Calculated properties

an extra Cu atom in amorphous Si4O5N2, mean over cells' lowest sites by r²SCAN (remark: not checked against measurements; a learned potential made the glass; inside a band) => transition level above valence band (+2/+1) -0.30 eV
zinc-blende indium phosphide, Hf_{In} defect by r²SCAN+rVV10 with HSE06 band edges + a hydrogenic model with r²SCAN's band mass (remark: spin-orbit coupling matters here, and is left out; less sure for a partly filled d or f shell; this method missed its lab check) => transition level above valence band (+1/0) 1.41 eV, transition level below conduction band (+1/0) 0.01 eV
germanium-I, Pd_{Ge} defect by G0W0 from r²SCAN + r²SCAN relaxation energies (remark: an unsure finite-size correction; spin-orbit coupling matters here, and is left out; less sure for a partly filled d or f shell; a charge may not be stable; not converged with the cell's size; not checked against measurements) => transition level above valence band (-1/-2) 0.82 eV
wurtzite AlN in P63mc, Ge on Al's site, net spin 1 μB at charge 0 and 0 μB at charge -1 by r²SCAN (remark: one charge is never the lowest (negative U); this method missed its lab check) => transition level above valence band (0/-1) 3.75 eV, transition level below conduction band (0/-1) 1.16 eV
orthorhombic HfZrO4 (HZO) in #65, Y_{Hf} defect by HSE06 (remark: a lower state may be missing; a charge may not be stable; the carriers may be the host's own; the host's gap may be too narrow; not checked against measurements) => transition level above valence band (+1/0) 0.31 eV, transition level below conduction band (+1/0) 5.01 eV
monoclinic HfO2 in P21/c, W on Hf's site next to a vacancy of O, in its lowest form at each charge by DD-r²SCAN (remark: not checked against measurements) => transition level above valence band (+1/0) 4.10 eV, pressure coefficient of the transition level's height above the valence band (+1/0) 11 meV/GPa, pressure coefficient of the transition level's depth below the conduction band (+1/0) -3 meV/GPa
corundum (aluminum oxide), Ru_{i} defect, spin magnetic moments of 2 and 1 μB in charge states +4 and +3, respectively by DD-r²SCAN (remark: the same atoms are lower as another defect; it has rearranged away from the named sites; an unsure charge correction) => transition level above valence band (+4/+3) 1.91 eV, transition level below conduction band (+4/+3) 8.24 eV
wurtzite gallium nitride in #186, Pb_{Ga} defect, global-minimum configuration found for each charge state by HSE06 (remark: not checked against measurements) => transition level above valence band (+1/0) 2.67 eV, pressure coefficient of the transition level's height above the valence band (+1/0) 20 meV/GPa, pressure coefficient of the transition level's depth below the conduction band (+1/0) 18 meV/GPa
Cr substitutional at the Hf site of freestanding single-layer 1T-HfS2 by r²SCAN+rVV10 (remark: a shallow level, mostly set by the cell's size; depends on the cell's size; one charge is never the lowest in HSE06 (negative U); such values missed their lab check) => transition level above valence band (0/-1) 0.22 eV, transition level below conduction band (0/-1) 1.40 eV, transition level relative to the vacuum level (0/-1) -6.49 eV
3C-silicon carbide in #216, Ta_{C} defect by G0W0 from r²SCAN + r²SCAN relaxation energies (remark: spin-orbit coupling matters here, and is left out; less sure for a partly filled d or f shell; an unsure finite-size correction; a charge may not be stable; not converged with the cell's size; not checked against measurements) => transition level above valence band (+3/+2) 0.82 eV
zinc-blende cadmium sulphide, C_{i} defect by DD-RSH-CAM (remark: a lower state may be missing; this method missed its lab check) => transition level above valence band (+4/+3) 0.57 eV, transition level below conduction band (+4/+3) 2.11 eV, transition level above valence band (+3/+1) 1.29 eV, transition level below conduction band (+3/+1) 1.39 eV, transition level above valence band (+1/0) 1.86 eV, transition level below conduction band (+1/0) 0.82 eV
monoclinic ScAl7N8 in #8, Ni_{i} defect, ordered phase of the alloy by G0W0 from r²SCAN + r²SCAN relaxation energies (remark: a lower state may be missing; less sure for a partly filled d or f shell; the host's gap may be too narrow; not converged with the cell's size; not checked against measurements) => transition level above valence band (+1/0) 3.37 eV